Calculated properties

Formula, Method, Remark, Result
"F hopping along O-Si⁴⁺-O in amorphous SiO2, model D (around 25: Si-O-Si 117° and 124°) with charge -1", "HSE06 (CP2K, on relaxed structures, mesh: 1)", -, migration barrier 1.60 eV
decomposition of F2(H3SiO)Si–OCF by loss of CO, B3LYP-D4 (Psi4), -, E(products) − E(reactants) -2.280 eV
"Al substituting for Si in the film (site 20, 6 Ti and 4 Si neighbors) of the amorphous Ti0.50Si0.50/Si contact (wide sample 3)", r2SCAN, -, added volume ΔV from the dopant 2.71 Å3; remaining energy difference once the dopant is removed 0.0018 eV; magnitude of the residual volume change ΔV_res after dopant removal 0.24 Å3
"P for Si in plane 2 (site 1, with 1 Ti and 4 Si as neighbours) at a contact of amorphous Ti0.50Si0.50 on Si, sample 7", "r2SCAN (VASP, relaxed, k points: 4)", -, bulk-to-site segregation energy -0.41 eV; electron injection barrier shift -0.160 eV; added volume ΔV from the dopant -3.27 Å3
"B substituting for Si in the film (site 3, 6 Ti and 1 Si neighbors) of the amorphous Ti0.50Si0.50/Si contact (wide sample 8)", r2SCAN, -, added volume ΔV from the dopant -6.71 Å3; remaining energy difference once the dopant is removed 0.0014 eV; magnitude of the residual volume change ΔV_res after dopant removal 0.23 Å3
chemisorbed oxygen on Ir(111), "r2SCAN (VASP, four layers)", may be unconverged, work-function change Δφ at 1/4 monolayer 0.21 eV
"Pb hopping along Si⁰-Ge(for Si³⁺)-O at a Si(001)/SiO2 interface, model A (entry 1: Si-Si 2.39 Å, Si-O-Si 118°) at +2.5% strain", "HSE06 (CP2K, on a learned potential's structure, mesh: 2)", -, energy difference for the hop (final minus initial) -1.08 eV
Σ9(114) interface in a bicrystal of copper, "LDA (CP2K, on a learned potential's structure, mesh ang: 28, transmission mesh ang: 130)", -, specific resistance 0.115 fΩ m²
a Σ7(123) grain boundary in Ir with Cl for its tight atom, "r2SCAN (our DFT code, on a learned potential's structure, coarse mesh)", -, segregation energy per defect -1.88 eV; grain boundary energy per unit area 0.41 J m⁻²
(11-21) GB in Ru, "r2SCAN (our DFT code, on a learned potential's structure, cutoff ev: 550, lead ang: 30, mesh ang: 32, transmission mesh ang: 200)", -, specific resistance 0.411 fΩ m²
(10-14) grain boundary in Ru with interstitial S at site 1, r2SCAN, -, segregation energy per defect -2.70 eV; grain boundary energy per unit area 0.28 J m⁻²; grain boundary excess volume 0.572 angstrom
oxygen on a monolayer of Cu on Ir(111), "HSE06 (our DFT code, free layers: 2, k points: 12, layers: 4, smearing ev: 0.08, spin orbit: False)", -, adsorption energy E_ads of the O added between 1/2 and 1 ML 1.00 eV
atomic oxygen on the Rh(111) surface following a 4.6 L O2 exposure at 450 K, "BEEF-vdW (VASP, hop ceiling: 5)", -, adsorption energy of the last O atoms added -1.69 eV; adsorption energy averaged over all adsorbed O atoms -1.72 eV
sample 2 of silicon contacted by amorphous Ti0.62Si0.38 with the Si atom at site 1 of plane 1 (adjacent to 2 Ti and 5 Si) replaced by Sn, "r2SCAN (VASP, relaxed, k points: 4, spin orbit: False)", -, bulk-to-site segregation energy 0.05 eV; electron injection barrier shift -0.046 eV; added volume ΔV from the dopant 17.7 Å3
the reaction of HF with F3Si-OSiF3, CCSD(T) at the basis limit, -, energy barrier 1.082 eV; E(products) − E(reactants) -0.150 eV
a Σ13(510) grain boundary in Cu with C in hole 2, "r2SCAN (CP2K, on a learned potential's structure, mesh ang: 28, transmission mesh ang: 130)", -, specific resistance 0.4 fΩ m²
"O–Si(IV)–O hopping pathway for arsenic at the interface between Si(110) and SiO2 at an applied strain of +2.4% (structure C, around site 5, Si–O–Si bridges of 129° and 154°)", HSE06, -, energy difference for the hop (final minus initial) -0.440 eV
"S-for-Si substitution in layer 3 of a-Ti0.33(Si,Ge)0.67/Si0.5Ge0.5 interface sample 4 (site 2, NN: 1 Ge + 3 Si)", "r2SCAN (our DFT code, unrelaxed)", -, bulk-to-site segregation energy -0.13 eV; electron injection barrier shift -0.217 eV
"Ge hopping along Si⁰-Si³⁺-O at a Si(110)/SiO2 interface, model D (entry 12: Si-Si 2.36 Å, Si-O-Si 127°)", "r2SCAN (VASP, relaxed, arrangements: 3)", -, energy difference for the hop (final minus initial) 3.84 eV
"silicon moving by the Si(0)-Si(2+)-O route at the boundary of SiO2 with (110)-oriented silicon (entry 9 of model H, Si-Si length 2.36 Å, Si-O-Si angle 122 deg)", "HSE06 (VASP, on a learned potential's structure, mesh: 2)", -, ΔE_f referenced to the same atom in the Si crystal 2.78 eV
O/Mo(1 ML)/Re(0001), PET-MAD (a learned potential), -, adsorption energy of oxygen at a coverage of 1/4 ML -5.78 eV; adsorption energy of oxygen on increasing the coverage from 1/4 to 1/2 ML -5.04 eV; adsorption energy E_ads of the O added between 1/2 and 1 ML -4.56 eV; perpendicular O vibrational frequency at 1/4 ML 542 1/cm
"Ga substituting for Si in the film (site 1, 2 Ti and 2 Si neighbors) of the amorphous Ti0.50Si0.50/Si contact (wide sample 9)", r2SCAN, -, added volume ΔV from the dopant 2.55 Å3; remaining energy difference once the dopant is removed 0.00062 eV; magnitude of the residual volume change ΔV_res after dopant removal 0.12 Å3
"Si0.5Ge0.5 contacted by an amorphous Ti0.50(Si,Ge)0.50 film incorporating phosphorus on silicon site 3 (adjacent to 3 Ti, 1 Ge and 2 Si, sample 17)", HSE06+SOC, -, bulk-to-site segregation energy -1.07 eV; electron injection barrier shift 0.004 eV
Mo Σ5(310) grain boundary with O at interstitial site 1, "r2SCAN (VASP, on a learned potential's structure, cutoff ev: 450, mesh ang: 32, semicore: True)", -, segregation energy per defect -1.78 eV
"Pt hopping along Si³⁺-O-Si³⁺ at a Si(110)/SiO2 interface, model B (across 28: Si-O-Si 139°) at +0.5% strain", HSE06, -, ΔE_f referenced to the same atom in the Si crystal 2.81 eV
second structural variant of the Σ9(114) W boundary with Cl segregated to the spacious substitutional site, "HSE06 (our DFT code, on a learned potential's structure, coarse mesh)", -, segregation energy per defect -2.66 eV
"Σ17(410) grain boundary in Cu with C at both interstitial site 1 and the loose substitutional site, and O at the tight substitutional site", "r2SCAN (our DFT code, on a learned potential's structure)", -, specific resistance 1.327 fΩ m²
"phosphorus diffusion step along the Si³⁺-O-Si³⁺ bridge with the first Si³⁺ replaced by Ge (across 36, 152° Si-O-Si angle) in model A of the Si(111)–SiO2 boundary", "HSE06 (VASP, on a learned potential's structure, cutoff ev: 650, fock grid: Normal, spin orbit: False)", -, ΔE_f referenced to the same atom in the Si crystal 2.36 eV
COF2 exchanging with (HO)3Si-OH, MP2 (Psi4), -, energy barrier 1.194 eV
"arsenic dopant replacing germanium at site 3 of atomic plane 4 (coordinated by 1 Ge and 3 Si) at the interface between Si0.5Ge0.5 and amorphous Ti0.50(Si,Ge)0.50, sample 2", "r2SCAN (our DFT code, on VASP's structure)", -, bulk-to-site segregation energy -0.33 eV; electron injection barrier shift -0.451 eV
"B-for-Si substitution in layer 3 of a-Ti0.50(Si,Ge)0.50/Si0.5Ge0.5 interface sample 6 (site 1, NN: 2 Ge + 2 Si)", HSE06+SOC, -, bulk-to-site segregation energy -0.53 eV; electron injection barrier shift 0.416 eV
"Mo Σ5(310) GB + S_i (site 3, ×2 cell)", "LDA (CP2K, on a learned potential's structure)", -, specific resistance 0.882 fΩ m²